crystal & symmetry & system & functional & calculated lowest direct bandgap [eV] \\
\hline
ordered Ga$_{0.25}$Al$_{0.75}$Sb & P$\bar{4}$m2 & at 4 GPa & HSE06@PBE & 1.568 \\
NaPF4 & Cmcm & on the lattice of NaBF4 & DFT (r2SCAN) & 3.282 \\